DFT results

titanium nickelide (Pnma) / SOGGA11 (remark: doubtful: it relaxed to a cell whose proportions differ from the given one's by over 8%) / formation enthalpy -0.40 eV per atom [observed: TiNi (CsCl type, Pm-3m): formation enthalpy -15.9 kcal/mol (298 K)]
cesium strontium bromide (Pnma) / r2SCAN+rVV10+SOC / formation enthalpy -2.48 eV per atom
MgLaCuGa (F-43m) / hybrid DFT (HSE06) / formation enthalpy -0.38 eV per atom
ordered Ga0.5Al0.5As0.5Sb0.5 (P3m1) / DFT (r2SCAN) / formation enthalpy -0.36 eV per atom